Simulation summary

compound; space group; case; theory; remark; result
gas-phase oxidative addition of H₂O to Mo(C₆H₆)(CO)₂ to form MoH(C₆H₆)(OH)(CO)₂; -; -; r2SCAN-D4//ωB97X-D3(BJ); the same calculation in ωB97M-V missed its lab check on activation energies; activation enthalpy at 298 K (from separated reactants, singlet path) 4.5 kJ/mol
SiH₃Cl* → SiH₃* + Cl* on the Si-terminated TaSi₂(101̄2) surface with 7.9 CH₃O/nm² preadsorbed; -; 1.53 nm² cell; RPBE//rev-vdW-DF2; "the surface itself rearranges; an adsorbed state may be short-lived; it may split as it lands; the layer has a lower arrangement that the search missed; the search may have missed a lower arrangement of the layer; may include a further rebuilding of the surface; no saddle, and the path may rise further; the reactant is unbound in this method, so this means little"; energy of the proposed path's top above the adsorbed reactant 0.38 eV
NiSi; Pnma; As-C pair (As on Si's site and C off-centre on a vacant Ni site), MnP type structure, 96-site supercell, 3.09 Å apart, on lattice sites 2.39 Å apart, sharing no host neighbours, C beside 4 Si and 1 Ni; r²SCAN; -; "change in the relaxation volume on pairing -0.8 Å³; largest displacement of a host atom 0.57 Å; Bader charge of As -0.09 e; shortest As-Ni distance 2.30 Å; displacement of As off the lattice site 0.03 Å; Bader charge of C -2.51 e"
Mo(111) with one Mo atom 2.5 Å below the surface replaced by In; -; -; BEEF-vdW on rescaled rev-vdW-DF2 geometries; the same calculation in rev-vdW-DF2 missed its lab check on pure metals; "substitution energy (In taken from gaseous InH3 minus 3/2 H2, Mo returned to solid Mo) -0.37 eV; segregation energy (from the like site 5.2 Å deep, negative if this site is favored) 0.13 eV"